Relaxed structures from a DFT study of Zn at the Σ9 (114)[1-10] symmetric tilt grain boundary in fcc Ir

They can include metastable forms and reference structures, such as a clean host or a free molecule. Learned potentials proposed many of the starting structures, and made any amorphous part.

A periodic cell (199 Ir and 1 Zn atoms), relaxed in r2SCAN with the first 36 atoms held:
200
Lattice="10.8752 0 0 5.4376 11.5349 0 0 0 23.2829" pbc="T T T"
Ir 4.758 9.458 0.509
Ir 7.477 9.458 0.509
Ir 10.196 9.458 0.509
Ir 12.914 9.458 0.509
Ir 3.399 4.571 0.567
Ir 6.117 4.571 0.567
Ir 8.836 4.571 0.567
Ir 11.555 4.571 0.567
Ir 0.68 0.226 0.78
Ir 3.399 0.226 0.78
Ir 6.117 0.226 0.78
Ir 8.836 0.226 0.78
Ir 6.117 7.232 1.702
Ir 8.836 7.232 1.702
Ir 11.555 7.232 1.702
Ir 14.274 7.232 1.702
Ir 2.039 2.496 1.785
Ir 4.758 2.496 1.785
Ir 7.477 2.496 1.785
Ir 10.196 2.496 1.785
Ir 4.758 4.405 21.476
Ir 7.477 4.405 21.476
Ir 10.196 4.405 21.476
Ir 12.914 4.405 21.476
Ir 6.117 8.802 21.663
Ir 8.836 8.802 21.663
Ir 11.555 8.802 21.663
Ir 14.274 8.802 21.663
Ir 2.039 1.825 22.407
Ir 4.758 1.825 22.407
Ir 7.477 1.825 22.407
Ir 10.196 1.825 22.407
Ir 4.758 6.691 22.827
Ir 7.477 6.691 22.827
Ir 10.196 6.691 22.827
Ir 12.914 6.691 22.827
Ir 6.118 9.694 2.721
Ir 8.837 9.694 2.721
Ir 11.556 9.694 2.722
Ir 14.275 9.694 2.723
Ir 4.759 5.189 2.883
Ir 7.478 5.19 2.883
Ir 10.196 5.189 2.883
Ir 12.915 5.19 2.884
Ir 0.679 0.716 3.384
Ir 3.398 0.716 3.384
Ir 6.117 0.717 3.384
Ir 8.835 0.717 3.384
Ir 4.758 7.767 3.961
Ir 7.477 7.768 3.961
Ir 10.197 7.767 3.961
Ir 12.915 7.767 3.961
Ir 3.4 3.27 4.178
Ir 6.119 3.27 4.177
Ir 8.837 3.27 4.178
Ir 11.556 3.27 4.178
Ir 7.478 10.378 4.891
Ir 10.197 10.378 4.89
Ir 12.915 10.379 4.891
Ir 15.634 10.378 4.889
Ir 3.399 5.842 5.207
Ir 6.118 5.841 5.206
Ir 8.836 5.842 5.206
Ir 11.555 5.842 5.207
Ir 2.041 1.367 5.617
Ir 4.76 1.367 5.618
Ir 7.479 1.367 5.619
Ir 10.197 1.367 5.618
Ir 6.118 8.442 6.211
Ir 8.837 8.442 6.21
Ir 11.556 8.442 6.21
Ir 14.275 8.442 6.21
Ir 2.039 3.892 6.457
Ir 4.758 3.893 6.458
Ir 7.477 3.894 6.457
Ir 10.195 3.893 6.458
Ir 6.118 10.969 7.138
Ir 8.838 10.969 7.138
Ir 11.558 10.971 7.141
Ir 14.273 10.971 7.141
Ir 4.759 6.521 7.494
Ir 7.478 6.52 7.493
Ir 10.196 6.521 7.494
Ir 12.915 6.52 7.494
Ir 3.398 1.954 7.897
Ir 6.116 1.957 7.897
Ir 8.838 1.957 7.897
Ir 11.556 1.954 7.897
Ir 4.759 9.042 8.519
Ir 7.477 9.043 8.522
Ir 10.195 9.042 8.519
Ir 12.915 9.04 8.52
Ir 3.398 4.576 8.633
Ir 6.118 4.576 8.635
Ir 8.836 4.577 8.634
Ir 11.555 4.576 8.632
Ir 2.042 0.098 9.441
Ir 4.761 0.096 9.435
Ir 7.48 0.09 9.444
Ir 10.198 0.096 9.434
Ir 3.399 7.127 9.839
Ir 6.119 7.136 9.844
Ir 8.835 7.136 9.845
Ir 11.556 7.127 9.84
Ir 2.039 2.728 10.018
Ir 4.757 2.729 10.017
Ir 7.477 2.727 10.015
Ir 10.198 2.729 10.017
Ir 6.12 9.717 10.765
Ir 8.838 9.717 10.765
Ir 11.555 9.702 10.769
Ir 14.278 9.702 10.768
Ir 3.399 4.832 11.182
Ir 6.115 4.84 11.183
Ir 8.839 4.84 11.183
Ir 11.556 4.832 11.182
Ir 3.397 2.093 12.155
Ir 6.12 2.106 12.153
Ir 8.835 2.106 12.153
Ir 11.557 2.092 12.155
Ir 4.76 6.937 12.215
Ir 7.477 6.921 12.227
Ir 10.195 6.937 12.214
Ir 12.914 6.966 12.21
Ir 7.479 11.32 12.407
Ir 10.21 11.311 12.429
Ir 12.916 11.346 12.362
Ir 15.623 11.311 12.428
Ir 2.04 4.315 13.349
Ir 4.758 4.304 13.349
Ir 10.197 4.304 13.349
Ir 7.478 4.311 13.353
Ir 6.116 9.038 13.414
Ir 8.838 9.037 13.415
Ir 11.529 9.023 13.4
Ir 14.3 9.025 13.396
Ir 2.039 1.844 14.363
Ir 4.763 1.829 14.363
Ir 7.477 1.821 14.362
Ir 10.189 1.829 14.363
Ir 3.398 6.359 14.523
Ir 6.116 6.357 14.536
Ir 8.839 6.358 14.535
Ir 11.556 6.36 14.523
Ir 7.477 10.819 15.021
Ir 10.169 10.806 15.026
Zn 12.915 10.806 14.957
Ir 15.661 10.804 15.026
Ir 3.402 3.764 15.602
Ir 6.117 3.757 15.605
Ir 8.836 3.757 15.605
Ir 11.551 3.764 15.602
Ir 4.747 8.277 15.828
Ir 7.477 8.268 15.828
Ir 10.207 8.277 15.827
Ir 12.915 8.294 15.806
Ir 0.677 1.153 16.533
Ir 3.401 1.153 16.533
Ir 6.111 1.163 16.535
Ir 8.842 1.164 16.536
Ir 4.755 5.698 16.847
Ir 7.477 5.691 16.846
Ir 10.199 5.698 16.846
Ir 12.915 5.693 16.842
Ir 6.117 10.172 17.273
Ir 8.838 10.172 17.273
Ir 11.552 10.179 17.273
Ir 14.278 10.178 17.272
Ir 2.039 3.105 17.847
Ir 4.757 3.091 17.855
Ir 7.477 3.094 17.853
Ir 10.197 3.092 17.855
Ir 6.116 7.642 18.102
Ir 8.837 7.643 18.102
Ir 11.559 7.644 18.095
Ir 14.269 7.644 18.096
Ir 2.039 0.566 18.779
Ir 4.757 0.562 18.78
Ir 7.477 0.562 18.769
Ir 10.197 0.562 18.78
Ir 3.405 5.007 19.133
Ir 6.117 5.016 19.131
Ir 8.836 5.016 19.131
Ir 11.548 5.007 19.134
Ir 4.764 9.576 19.55
Ir 12.915 9.575 19.537
Ir 7.477 9.579 19.551
Ir 10.19 9.576 19.55
Ir 3.394 2.489 20.164
Ir 6.117 2.488 20.159
Ir 8.835 2.488 20.159
Ir 11.557 2.489 20.164
Ir 4.754 6.954 20.277
Ir 7.476 6.952 20.278
Ir 10.198 6.954 20.277
Ir 12.913 6.958 20.273
Ir 6.121 11.438 21.092
Ir 8.833 11.438 21.093
Ir 11.555 11.437 21.079
Ir 14.274 11.437 21.079

A periodic cell (199 Ir and 1 Zn atoms), relaxed in r2SCAN with the first 36 atoms held:
200
Lattice="10.8752 0 0 5.4376 11.5349 0 0 0 23.2829" pbc="T T T"
Ir 4.758 9.458 0.509
Ir 7.477 9.458 0.509
Ir 10.196 9.458 0.509
Ir 12.914 9.458 0.509
Ir 3.399 4.571 0.567
Ir 6.117 4.571 0.567
Ir 8.836 4.571 0.567
Ir 11.555 4.571 0.567
Ir 0.68 0.226 0.78
Ir 3.399 0.226 0.78
Ir 6.117 0.226 0.78
Ir 8.836 0.226 0.78
Ir 6.117 7.232 1.702
Ir 8.836 7.232 1.702
Ir 11.555 7.232 1.702
Ir 14.274 7.232 1.702
Ir 2.039 2.496 1.785
Ir 4.758 2.496 1.785
Ir 7.477 2.496 1.785
Ir 10.196 2.496 1.785
Ir 4.758 4.405 21.476
Ir 7.477 4.405 21.476
Ir 10.196 4.405 21.476
Ir 12.914 4.405 21.476
Ir 6.117 8.802 21.663
Ir 8.836 8.802 21.663
Ir 11.555 8.802 21.663
Ir 14.274 8.802 21.663
Ir 2.039 1.825 22.407
Ir 4.758 1.825 22.407
Ir 7.477 1.825 22.407
Ir 10.196 1.825 22.407
Ir 4.758 6.691 22.827
Ir 7.477 6.691 22.827
Ir 10.196 6.691 22.827
Ir 12.914 6.691 22.827
Ir 6.118 9.697 2.721
Ir 8.837 9.697 2.721
Ir 11.556 9.696 2.722
Ir 14.275 9.696 2.722
Ir 4.758 5.189 2.884
Ir 7.478 5.19 2.883
Ir 10.197 5.188 2.884
Ir 12.915 5.189 2.884
Ir 0.68 0.72 3.387
Ir 3.397 0.72 3.387
Ir 6.116 0.719 3.386
Ir 8.836 0.719 3.386
Ir 4.759 7.769 3.961
Ir 7.477 7.771 3.96
Ir 10.196 7.769 3.961
Ir 12.915 7.77 3.961
Ir 3.397 3.273 4.185
Ir 6.117 3.272 4.18
Ir 8.838 3.272 4.18
Ir 11.559 3.273 4.185
Ir 7.478 10.382 4.892
Ir 10.196 10.38 4.891
Ir 12.915 10.381 4.89
Ir 15.634 10.38 4.891
Ir 3.399 5.843 5.207
Ir 6.118 5.843 5.205
Ir 8.836 5.843 5.204
Ir 11.556 5.844 5.207
Ir 2.041 1.371 5.625
Ir 4.758 1.369 5.623
Ir 7.479 1.369 5.622
Ir 10.199 1.369 5.623
Ir 6.119 8.444 6.21
Ir 8.837 8.444 6.211
Ir 11.556 8.444 6.211
Ir 14.276 8.444 6.211
Ir 2.039 3.905 6.474
Ir 4.759 3.895 6.459
Ir 7.477 3.896 6.457
Ir 10.194 3.895 6.459
Ir 6.118 10.973 7.141
Ir 8.838 10.973 7.141
Ir 11.557 10.973 7.139
Ir 14.275 10.973 7.139
Ir 4.759 6.522 7.492
Ir 7.478 6.523 7.491
Ir 10.196 6.521 7.492
Ir 12.915 6.525 7.497
Ir 3.4 1.958 7.908
Ir 6.117 1.958 7.903
Ir 8.837 1.958 7.902
Ir 11.555 1.958 7.907
Ir 4.759 9.046 8.521
Ir 7.477 9.045 8.522
Ir 10.196 9.045 8.52
Ir 12.915 9.044 8.519
Ir 3.399 4.579 8.642
Ir 6.117 4.58 8.633
Ir 8.836 4.579 8.633
Ir 11.555 4.579 8.642
Ir 2.042 0.097 9.445
Ir 4.761 0.096 9.438
Ir 7.48 0.097 9.439
Ir 10.199 0.096 9.437
Ir 3.395 7.133 9.838
Ir 6.115 7.132 9.838
Ir 8.84 7.132 9.838
Ir 11.561 7.133 9.838
Ir 2.039 2.736 10.033
Ir 4.758 2.739 10.024
Ir 7.478 2.732 10.022
Ir 10.196 2.739 10.024
Ir 6.119 9.704 10.769
Ir 8.84 9.704 10.769
Ir 11.556 9.709 10.765
Ir 14.277 9.709 10.766
Ir 3.38 4.84 11.201
Ir 6.123 4.844 11.176
Ir 8.832 4.844 11.175
Ir 11.575 4.84 11.202
Ir 3.407 2.056 12.142
Ir 6.113 2.077 12.149
Ir 8.84 2.075 12.149
Ir 11.547 2.055 12.142
Ir 4.75 6.938 12.213
Ir 10.205 6.939 12.213
Ir 7.477 6.957 12.212
Ir 12.915 6.975 12.212
Ir 7.479 11.308 12.42
Ir 10.199 11.297 12.427
Ir 12.916 11.309 12.418
Ir 15.634 11.296 12.426
Ir 4.774 4.308 13.343
Ir 7.478 4.308 13.343
Ir 10.181 4.309 13.344
Zn 2.041 4.319 13.36
Ir 6.116 9.026 13.432
Ir 8.839 9.026 13.433
Ir 11.554 9.052 13.426
Ir 14.278 9.052 13.425
Ir 2.038 1.797 14.338
Ir 4.747 1.843 14.36
Ir 7.476 1.843 14.361
Ir 10.205 1.843 14.36
Ir 6.112 6.346 14.53
Ir 8.843 6.347 14.53
Ir 3.406 6.375 14.527
Ir 11.549 6.374 14.526
Ir 7.478 10.801 15.034
Ir 10.197 10.819 15.032
Ir 12.915 10.817 15.026
Ir 15.633 10.819 15.032
Ir 3.393 3.756 15.584
Ir 6.11 3.765 15.6
Ir 8.843 3.765 15.6
Ir 11.56 3.757 15.584
Ir 4.762 8.27 15.836
Ir 7.477 8.276 15.817
Ir 10.193 8.27 15.835
Ir 12.915 8.268 15.816
Ir 0.684 1.153 16.53
Ir 3.395 1.153 16.53
Ir 6.116 1.158 16.529
Ir 8.838 1.158 16.53
Ir 4.754 5.692 16.835
Ir 7.477 5.687 16.841
Ir 10.2 5.692 16.835
Ir 12.914 5.687 16.83
Ir 6.112 10.157 17.261
Ir 8.843 10.157 17.262
Ir 11.556 10.171 17.268
Ir 14.274 10.17 17.267
Ir 2.039 3.091 17.848
Ir 4.756 3.093 17.849
Ir 10.198 3.093 17.848
Ir 7.477 3.089 17.853
Ir 6.119 7.632 18.103
Ir 8.833 7.632 18.102
Ir 11.557 7.636 18.1
Ir 14.27 7.636 18.1
Ir 2.039 0.565 18.78
Ir 4.756 0.561 18.781
Ir 7.477 0.564 18.777
Ir 10.197 0.56 18.781
Ir 3.398 5.014 19.125
Ir 6.118 5.016 19.127
Ir 8.836 5.017 19.127
Ir 11.556 5.014 19.125
Ir 4.758 9.578 19.546
Ir 7.477 9.577 19.541
Ir 10.196 9.578 19.546
Ir 12.914 9.579 19.545
Ir 3.398 2.49 20.162
Ir 6.112 2.492 20.152
Ir 8.84 2.492 20.152
Ir 11.553 2.49 20.162
Ir 4.756 6.953 20.278
Ir 7.476 6.953 20.279
Ir 10.195 6.953 20.278
Ir 12.914 6.953 20.279
Ir 6.118 11.436 21.081
Ir 8.836 11.436 21.081
Ir 11.556 11.437 21.08
Ir 14.273 11.438 21.08

A periodic cell (199 Ir and 1 Zn atoms), relaxed in r2SCAN with the first 36 atoms held:
200
Lattice="10.8752 0 0 5.4376 11.5349 0 0 0 23.2829" pbc="T T T"
Ir 4.758 9.458 0.509
Ir 7.477 9.458 0.509
Ir 10.196 9.458 0.509
Ir 12.914 9.458 0.509
Ir 3.399 4.571 0.567
Ir 6.117 4.571 0.567
Ir 8.836 4.571 0.567
Ir 11.555 4.571 0.567
Ir 0.68 0.226 0.78
Ir 3.399 0.226 0.78
Ir 6.117 0.226 0.78
Ir 8.836 0.226 0.78
Ir 6.117 7.232 1.702
Ir 8.836 7.232 1.702
Ir 11.555 7.232 1.702
Ir 14.274 7.232 1.702
Ir 2.039 2.496 1.785
Ir 4.758 2.496 1.785
Ir 7.477 2.496 1.785
Ir 10.196 2.496 1.785
Ir 4.758 4.405 21.476
Ir 7.477 4.405 21.476
Ir 10.196 4.405 21.476
Ir 12.914 4.405 21.476
Ir 6.117 8.802 21.663
Ir 8.836 8.802 21.663
Ir 11.555 8.802 21.663
Ir 14.274 8.802 21.663
Ir 2.039 1.825 22.407
Ir 4.758 1.825 22.407
Ir 7.477 1.825 22.407
Ir 10.196 1.825 22.407
Ir 4.758 6.691 22.827
Ir 7.477 6.691 22.827
Ir 10.196 6.691 22.827
Ir 12.914 6.691 22.827
Ir 6.118 9.697 2.725
Ir 8.836 9.696 2.723
Ir 11.556 9.698 2.723
Ir 14.276 9.696 2.723
Ir 4.761 5.19 2.879
Ir 7.476 5.189 2.878
Ir 10.197 5.189 2.882
Ir 12.914 5.189 2.882
Ir 0.679 0.716 3.388
Ir 3.387 0.721 3.385
Ir 6.117 0.713 3.378
Ir 8.847 0.721 3.385
Ir 4.753 7.765 3.959
Ir 7.483 7.765 3.959
Ir 10.195 7.774 3.959
Ir 12.916 7.774 3.959
Ir 3.401 3.275 4.176
Ir 6.119 3.271 4.181
Ir 8.836 3.275 4.176
Ir 11.556 3.272 4.19
Ir 7.473 10.384 4.896
Ir 10.193 10.383 4.893
Ir 12.918 10.383 4.893
Ir 15.639 10.385 4.896
Ir 3.402 5.845 5.197
Ir 8.834 5.846 5.197
Ir 11.556 5.847 5.203
Ir 6.118 5.857 5.211
Ir 2.047 1.374 5.625
Ir 4.757 1.371 5.615
Ir 7.481 1.371 5.615
Ir 10.191 1.375 5.625
Ir 6.118 8.438 6.208
Ir 11.556 8.445 6.21
Ir 8.834 8.45 6.211
Ir 14.278 8.451 6.211
Ir 2.042 3.906 6.454
Ir 4.754 3.896 6.454
Ir 7.48 3.896 6.454
Ir 10.192 3.906 6.454
Ir 8.825 10.98 7.148
Ir 11.557 10.971 7.144
Ir 14.287 10.981 7.148
Ir 6.119 10.98 7.166
Ir 4.756 6.519 7.49
Ir 7.481 6.519 7.491
Ir 10.197 6.523 7.481
Ir 12.916 6.523 7.481
Zn 11.556 1.943 7.869
Ir 3.426 1.961 7.899
Ir 6.118 1.952 7.902
Ir 8.809 1.962 7.899
Ir 4.76 9.041 8.523
Ir 7.477 9.041 8.523
Ir 10.196 9.045 8.52
Ir 12.916 9.045 8.52
Ir 3.39 4.571 8.631
Ir 6.118 4.574 8.63
Ir 8.845 4.571 8.63
Ir 11.555 4.575 8.62
Ir 2.05 0.062 9.488
Ir 4.758 0.092 9.455
Ir 7.482 0.092 9.456
Ir 10.19 0.061 9.488
Ir 3.397 7.117 9.826
Ir 6.118 7.119 9.83
Ir 8.841 7.117 9.827
Ir 11.556 7.114 9.826
Ir 2.033 2.712 9.992
Ir 4.753 2.731 10.023
Ir 7.483 2.731 10.023
Ir 10.203 2.713 9.992
Ir 6.12 9.687 10.776
Ir 8.841 9.686 10.775
Ir 11.557 9.678 10.775
Ir 14.274 9.686 10.775
Ir 3.398 4.838 11.18
Ir 6.119 4.838 11.18
Ir 8.839 4.838 11.18
Ir 11.556 4.818 11.171
Ir 6.118 2.072 12.146
Ir 8.838 2.086 12.149
Ir 11.555 2.086 12.133
Ir 3.398 2.089 12.15
Ir 4.755 6.951 12.204
Ir 7.481 6.952 12.203
Ir 10.197 6.964 12.201
Ir 12.915 6.963 12.201
Ir 7.479 11.309 12.414
Ir 10.199 11.305 12.41
Ir 12.915 11.304 12.409
Ir 15.636 11.308 12.415
Ir 2.039 4.298 13.34
Ir 4.759 4.298 13.341
Ir 7.478 4.298 13.341
Ir 10.199 4.299 13.34
Ir 6.119 9.037 13.433
Ir 8.837 9.033 13.437
Ir 11.556 9.034 13.435
Ir 14.275 9.034 13.436
Ir 2.037 1.83 14.355
Ir 4.755 1.831 14.355
Ir 7.48 1.832 14.354
Ir 10.198 1.831 14.355
Ir 3.398 6.343 14.52
Ir 6.118 6.345 14.52
Ir 8.838 6.343 14.52
Ir 11.556 6.345 14.518
Ir 7.478 10.813 15.029
Ir 10.196 10.815 15.025
Ir 12.915 10.815 15.025
Ir 15.633 10.813 15.03
Ir 3.398 3.76 15.599
Ir 6.118 3.757 15.597
Ir 8.837 3.76 15.598
Ir 11.555 3.759 15.597
Ir 4.758 8.261 15.82
Ir 7.478 8.261 15.821
Ir 10.196 8.261 15.821
Ir 12.915 8.261 15.821
Ir 0.68 1.152 16.53
Ir 3.399 1.153 16.529
Ir 6.117 1.153 16.529
Ir 8.836 1.152 16.529
Ir 4.759 5.687 16.841
Ir 7.477 5.688 16.841
Ir 10.196 5.688 16.842
Ir 12.915 5.688 16.842
Ir 6.118 10.163 17.265
Ir 8.838 10.163 17.264
Ir 11.556 10.164 17.262
Ir 14.274 10.163 17.264
Ir 4.758 3.09 17.85
Ir 7.477 3.09 17.85
Ir 2.039 3.09 17.85
Ir 10.196 3.09 17.85
Ir 6.117 7.634 18.099
Ir 8.836 7.635 18.099
Ir 11.555 7.635 18.099
Ir 14.274 7.635 18.099
Ir 2.038 0.561 18.779
Ir 4.757 0.561 18.778
Ir 7.478 0.561 18.778
Ir 10.196 0.561 18.779
Ir 3.399 5.012 19.129
Ir 6.118 5.012 19.13
Ir 8.837 5.012 19.128
Ir 11.555 5.012 19.129
Ir 4.758 9.576 19.543
Ir 7.477 9.576 19.543
Ir 10.196 9.576 19.543
Ir 12.915 9.576 19.543
Ir 3.398 2.489 20.16
Ir 6.116 2.488 20.159
Ir 8.835 2.488 20.16
Ir 11.554 2.489 20.16
Ir 4.757 6.953 20.278
Ir 7.476 6.953 20.278
Ir 10.195 6.953 20.278
Ir 12.914 6.953 20.278
Ir 6.117 11.436 21.085
Ir 8.836 11.436 21.078
Ir 11.555 11.435 21.08
Ir 14.274 11.437 21.079

A slab (200 Ir and 1 Zn atoms), relaxed in r2SCAN with the first 36 atoms held:
201
Lattice="10.8752 0 0 5.4376 11.5349 0 0 0 35.73" pbc="T T F"
Ir 2.04 4.224 15.573
Ir 4.759 4.224 15.573
Ir 7.477 4.224 15.573
Ir 10.196 4.224 15.573
Ir 6.118 8.422 16.151
Ir 8.837 8.422 16.151
Ir 11.555 8.422 16.151
Ir 14.274 8.422 16.151
Ir 2.04 1.862 16.715
Ir 4.759 1.862 16.715
Ir 7.477 1.862 16.715
Ir 10.196 1.862 16.715
Ir 4.759 6.303 17.214
Ir 7.477 6.303 17.214
Ir 10.196 6.303 17.214
Ir 12.915 6.303 17.214
Ir 4.759 9.906 17.844
Ir 7.477 9.906 17.844
Ir 10.196 9.906 17.844
Ir 12.915 9.906 17.844
Ir 3.399 4.138 17.882
Ir 6.118 4.138 17.882
Ir 8.837 4.138 17.882
Ir 11.555 4.138 17.882
Ir 0.68 0.536 18.513
Ir 3.399 0.536 18.513
Ir 6.118 0.536 18.513
Ir 8.837 0.536 18.513
Ir 6.118 7.629 19.012
Ir 8.837 7.629 19.012
Ir 11.555 7.629 19.012
Ir 14.274 7.629 19.012
Ir 2.04 2.655 19.575
Ir 4.759 2.655 19.575
Ir 7.477 2.655 19.575
Ir 10.196 2.655 19.575
Ir 3.401 1.842 6.499
Ir 6.119 1.842 6.499
Ir 8.838 1.842 6.499
Ir 11.557 1.842 6.499
Ir 7.479 11.047 7.015
Ir 10.198 11.047 7.015
Ir 12.917 11.047 7.015
Ir 15.636 11.047 7.015
Ir 2.041 4.011 7.607
Ir 4.76 4.011 7.607
Ir 7.479 4.011 7.607
Ir 10.198 4.011 7.607
Ir 6.119 8.862 7.997
Ir 8.838 8.862 7.997
Ir 11.557 8.862 7.997
Ir 14.276 8.862 7.997
Ir 2.04 1.547 8.662
Ir 4.759 1.547 8.662
Ir 7.478 1.547 8.662
Ir 10.197 1.547 8.662
Ir 3.401 6.06 8.78
Ir 6.12 6.06 8.78
Ir 8.839 6.06 8.78
Ir 11.558 6.06 8.78
Ir 7.479 10.556 9.517
Ir 10.198 10.556 9.517
Ir 12.916 10.556 9.517
Ir 15.635 10.556 9.517
Ir 3.4 3.507 9.858
Ir 6.119 3.507 9.858
Ir 8.837 3.507 9.858
Ir 11.556 3.507 9.858
Ir 4.758 7.958 10.163
Ir 7.477 7.958 10.162
Ir 10.196 7.958 10.162
Ir 12.915 7.958 10.163
Ir 0.681 0.902 10.874
Ir 3.4 0.902 10.874
Ir 6.119 0.902 10.874
Ir 8.838 0.902 10.874
Ir 4.759 5.462 11.094
Ir 7.477 5.462 11.094
Ir 10.196 5.462 11.094
Ir 12.915 5.462 11.094
Ir 6.119 9.915 11.723
Ir 8.837 9.915 11.723
Ir 11.556 9.915 11.723
Ir 14.275 9.915 11.723
Ir 2.04 2.855 12.108
Ir 4.759 2.855 12.108
Ir 7.478 2.855 12.108
Ir 10.197 2.855 12.108
Ir 6.119 7.39 12.468
Ir 8.837 7.39 12.468
Ir 11.556 7.39 12.468
Ir 14.275 7.39 12.468
Ir 2.041 0.29 13.167
Ir 4.759 0.29 13.168
Ir 7.478 0.29 13.168
Ir 10.197 0.29 13.167
Ir 3.399 4.801 13.339
Ir 6.118 4.801 13.339
Ir 8.837 4.801 13.339
Ir 11.555 4.8 13.339
Ir 4.759 9.324 14.005
Ir 7.478 9.324 14.005
Ir 10.197 9.323 14.005
Ir 12.916 9.323 14.005
Ir 3.4 2.228 14.401
Ir 6.118 2.228 14.401
Ir 8.837 2.228 14.401
Ir 11.556 2.228 14.401
Ir 4.759 6.699 14.641
Ir 7.477 6.699 14.641
Ir 10.196 6.699 14.641
Ir 12.915 6.699 14.641
Ir 6.117 11.208 15.566
Ir 8.836 11.208 15.566
Ir 11.555 11.208 15.566
Ir 14.274 11.208 15.566
Ir 4.758 5.441 20.16
Ir 7.477 5.441 20.161
Ir 10.196 5.437 20.162
Ir 12.915 5.438 20.162
Ir 6.118 9.986 20.153
Ir 8.836 9.986 20.153
Ir 11.555 9.985 20.152
Ir 14.275 9.986 20.152
Ir 0.681 0.93 21.084
Ir 3.401 0.93 21.083
Ir 6.118 0.93 21.084
Ir 8.836 0.929 21.084
Ir 4.759 7.994 21.328
Ir 7.477 7.994 21.328
Ir 10.195 7.992 21.328
Ir 12.917 7.992 21.329
Ir 3.4 3.554 21.723
Ir 6.118 3.556 21.723
Ir 8.837 3.554 21.723
Ir 11.556 3.555 21.723
Ir 7.479 10.564 22.383
Ir 10.2 10.565 22.381
Ir 12.911 10.565 22.381
Ir 15.632 10.564 22.383
Ir 3.401 6.054 22.562
Ir 6.119 6.056 22.56
Ir 8.837 6.054 22.562
Ir 11.556 6.054 22.563
Ir 2.04 1.618 23.258
Ir 4.759 1.623 23.256
Ir 7.478 1.623 23.256
Ir 10.198 1.618 23.258
Ir 6.119 8.624 23.625
Ir 8.84 8.622 23.622
Ir 11.556 8.618 23.619
Ir 14.273 8.622 23.622
Ir 2.039 4.142 24.013
Ir 4.758 4.145 24.009
Ir 7.479 4.144 24.009
Ir 10.198 4.142 24.013
Ir 6.119 11.226 24.625
Ir 8.843 11.225 24.617
Ir 11.556 11.227 24.628
Ir 14.27 11.224 24.618
Ir 4.764 6.67 24.85
Ir 7.474 6.67 24.85
Ir 10.196 6.666 24.854
Ir 12.917 6.666 24.854
Ir 3.401 2.195 25.56
Ir 6.118 2.194 25.565
Ir 8.835 2.195 25.559
Ir 11.556 2.199 25.55
Ir 4.761 9.285 25.881
Ir 7.476 9.284 25.881
Ir 10.196 9.273 25.871
Ir 12.917 9.273 25.871
Ir 3.397 4.79 26.216
Ir 6.119 4.786 26.216
Ir 8.841 4.79 26.216
Ir 11.557 4.781 26.228
Ir 2.091 0.277 26.94
Ir 4.77 0.287 26.935
Ir 7.47 0.288 26.934
Ir 10.149 0.277 26.939
Ir 6.119 7.327 27.065
Ir 8.834 7.314 27.062
Ir 11.556 7.312 27.063
Ir 14.279 7.314 27.062
Ir 4.766 3.095 27.733
Ir 7.472 3.095 27.733
Ir 2.056 3.07 27.756
Ir 10.182 3.07 27.756
Ir 8.852 9.765 28.131
Ir 11.557 9.774 28.123
Ir 14.263 9.766 28.131
Ir 6.12 9.802 28.159
Ir 3.402 5.283 28.715
Ir 6.12 5.289 28.713
Ir 8.838 5.284 28.715
Ir 11.558 5.296 28.718
Zn 0.682 1.152 28.864
Ir 4.759 7.61 29.23
Ir 7.48 7.61 29.231
Ir 10.2 7.606 29.231
Ir 12.915 7.607 29.231
